compound, case, functional, remark, net Bader charge of the reacting Ru atom at the TS [e], net Bader charge of the reacting C atom at the TS [e], net Bader charge of the reacting H atom at the TS [e]
"Ru (0001), bare", "reaction HfCp(NMe2)3 → C11H22HfN3* + H* (by C-H scission; HfCp(NMe2)3 = (cyclopentadienyl)tris(dimethylamido)hafnium) at a full inhibitor layer of methanesulfonic acid (bound by MeSO3H → CH3SO3* + ½ H2; 5.7 per nm²), simulation cell cross-section 1.57 nm²", r2SCAN+rVV10, "an inhibitor lifts off the surface, over an unknown barrier; includes a rearrangement of the surface; the inhibitors move aside, over an unknown barrier", 0.04, 0.54, -0.08